Task: estimate the DFT-PBEsol result for Ba$_{2}$PBr [R$\bar{3}$m].
Answer: electron band mass 0.45 m0